Nb2N (P-31m), nitrogen-site copper (CuN), lowest-energy inequivalent site by RPBE on r²SCAN geometries (remark: not checked against measurements) -> solution energy (against bulk Cu and N2) 5.47 eV